Calculated properties

When oxygen vacancy in amorphous In–Zn–O (In:Zn = 1:1) (162-atom supercell, sample 7) is calculated with DD-PBE0 (remark: a learned potential made the glass; not checked against measurements), the trap depth below EC of the (+2/0) level, with the energetically preferred site taken for each charge is -0.19 eV.
We ran r2SCAN+rVV10 on aluminum-doped Hf0.5Zr0.5O2 in the polar Pca2_1 phase, Al on 6.25% of cation sites with compensating V_O on 1.56% of O sites ((001) epitaxial film, biaxial strain of -2%, alloy modelled by one Hf15Zr15Al2O63 SQS, spatially uniform switching where the spacer layers turn polar and the polar layers turn into spacers) (remark: this method missed its lab check; real films switch at far lower fields) and found that its homogeneous-switching coercive field from the path's steepest slope, forward is 9.2 MV/cm and its backward intrinsic coercive field (maximum-slope estimate from the switching path) is 4.1 MV/cm.